DFT results

compound  case  method  remark  H-Si internuclear distance across the new bond in the optimized product structure [Å]  Sb-Si internuclear distance across the new bond in the optimized product structure [Å]
otherwise bare Si(001)-(2×1)  reaction SbH2* → SbH* + H* (decomposition of an adsorbed fragment; the group's H moves to a surface Si atom that is three or more bonds from its site, and its Sb atom bonds to a surface Si atom that is bonded to its site) at the two atoms of one dimer (Si-SbH2 and Si-H), 2.36 nm² cell  r2SCAN+rVV10  a bare dimer is flat rather than buckled in some state  1.49  2.60